Calculated properties

With GGA-PBEsol, we obtain for Ni (Fm3̄m, #225) (in shear on (110) along [001], other stresses relaxed) (remark: past the first instability in PBEsol) a shortest Ni-Ni distance (among the unstrained crystal's neighbours, at the highest stress) of 2.28 Å and a longest Ni-Ni distance (among the unstrained crystal's neighbours, at the highest stress) of 2.82 Å.